Simulation summary

Q: What does HSE06 ΔSCF on r²SCAN geometries give for P(Si)–Y(Hf) in hafnon (HfSiO4) (charge -2, atom: Y with 8 O at 2.22 to 2.39 Å, part of the defect) (remark: such values missed their lab check, which had only other elements)?
A: The ΔE_B(Y 3d) relative to Y_Hf (q = -1) is -0.03 eV.

Task: estimate the hybrid DFT (HSE06) result for Cl(Si) in Si (charge 0, spin 1/2, about C1 symmetry, nucleus: Si with 3 Si at 2.30 to 2.31 Å, 4.35 Å from the atom with the most spin) (remark: may be spin-contaminated).
Answer: net unpaired spin inside the atomic Voronoi polyhedron 0.461 electrons, s contribution to the site's PAW-sphere spin magnetisation 0.023 electrons, spin-up minus spin-down p occupation in the atom's PAW sphere 0.167 electrons and d-orbital spin population in the atom's PAW sphere -0.001 electrons

Task: estimate the G0W0@ωB97X-D3(BJ)//ωB97X-D3(BJ) result for gaseous Mo(NtBu)Me (name: (tert-butylimido)(methyl)molybdenum) (remark: not checked against measurements).
Answer: binding energy of the occupied level numbered 19 from the HOMO, degenerate sets counted once 22.3 eV, binding energy of the occupied level numbered 20 from the HOMO, degenerate sets counted once 22.7 eV and binding energy of the occupied level numbered 21 from the HOMO, degenerate sets counted once 26.6 eV

Q: What does PBEsol on HSE06 geometries give for Be on Si's site next to Be on Si's site in 4H-SiC in P63mc (4H polytype, charge -1, spin 1/2, on the hexagonal site of Si and the hexagonal site of Si, about C1 symmetry, nucleus: Si with 4 C at 1.87 to 1.89 Å, 1.87 Å from the atom with the most spin)?
A: The net unpaired spin inside the atomic Voronoi polyhedron is 0.006 electrons.

Q: What does hybrid DFT (HSE06) give for Ge(Al)–Sc(Al) in AlN (charge 0, spin 1/2, about C1 symmetry, nucleus: N with 3 Al at 1.88 to 1.91 Å and 1 Ge at 1.93 Å, 1.93 Å from the atom with the most spin) (remark: this charge is never the stable one)?
A: The spin-up minus spin-down p occupation in the atom's PAW sphere is 0.044 electrons.

Q: What does B3LYP-D4/C-PCM give for the first intermediate in the aqueous cleavage of the Si-N bond of SiF3-N(SiH3)2 (a cluster model of silicon nitride) by F⁻ (6 further explicit waters, etchant at 1 mol/L, associative path; at this point: adduct)?
A: The Si(central)–N(leaving) bond length is 1.730 angstrom.

Q: What does ωB97M-V//r²SCAN+rVV10 give for the reaction InCH3(g) + H* → InH(CH3)* (insertion in a surface bond) at a surface In atom on H-covered InN(0001) surface (three out of four top-layer atoms carry H, 1.30 nm² simulation cell) (remark: not checked against measurements)?
A: The adsorption energy of the reactant before it reacts (negative values mean binding) is -2.21 eV.

Task: estimate the PBEsol on r²SCAN geometries result for an extra Ti atom in amorphous Al2O3 (charge +3, mean over cells) (remark: not checked against measurements; a learned potential made the glass; a lower path may be missing).
Answer: effective migration barrier over 10 Å, measured from the lowest site 3.98 eV

Q: What does RPBE on r²SCAN geometries give for dissolved Sn in MoC in P-6m2 (rich limits set by the pure elements or spontaneous vacancies, ignoring other compounds) (remark: the same calculation in r2SCAN missed its lab check; this route is in doubt)?
A: The activation energy for Mo-vacancy-mediated diffusion at equilibrium under Mo-rich conditions, referenced to the most stable site is 8.14 eV, the Mo-rich equilibrium activation enthalpy of diffusion via V_C, with its most stable site as the zero of energy is 6.33 eV, the C-rich equilibrium activation enthalpy of diffusion via V_Mo, with its most stable site as the zero of energy is 7.78 eV and the activation energy for C-vacancy-mediated diffusion at equilibrium under C-rich conditions, referenced to the most stable site is 7.43 eV.

Q: What does r²SCAN-D4/SMD//B3LYP-D4 give for the Si-N bond-breaking reaction in wet etching of silicon nitride (modeled as a Si(NHSiH3)(NH2)2-NHSiH3 cluster) by aqueous OH⁻ with N(CH3)4⁺ (microsolvated by 3 additional H2O, c(preassociated etchant) = 1 mol/L, associative path) (remark: this method missed its lab check; the change with temperature is unreliable; ωB97M-V's Si-N barriers are far below those from measured etch rates)?
A: The common logarithm of the transition-state theory (TST) rate per bond per second with 1 molar pre-associated etchant at 80 °C is 3.9.

Q: What does PBEsol ΔSCF on HSE06 geometries give for an O atom (bonded to 1 Al at 1.80 Å, 1 Ga at 2.00 Å and 1 In at 2.14 Å; 5.0 Å from the defect's centre; 0.1 Å into the amorphous Al2O3 from the interface) at an O vacancy (charge 0; at the interface) in a stack of Al2O3 on the cation-terminated (001) face of In0.5Ga0.5As (remark: atoms' shifts narrowly missed their lab check; one small model of the interface; the alloy is an ordered stand-in; includes a wider rearrangement of the stack; its carriers may lie in a trap of the stack's own; atoms move off their sites)?
A: The O 1s core-level shift relative to the same atom in the defect-free structure is 0.85 eV, the O 1s binding-energy shift excluding final-state screening, vs. the same atom with no defect is 1.01 eV and the final-state component of the O 1s CLS vs. the same atom in the defect-free cell is -0.16 eV.

Task: estimate the HISS result for F interstitial in amorphous In-Zn-O (In:Zn = 1:3) (remark: a learned potential made the glass; not checked against measurements; a lower hop is often missed; one hop doesn't show how mobile it is).
Answer: σ over sites of the minimum single-hop migration barrier, F at q = -1 0.38 eV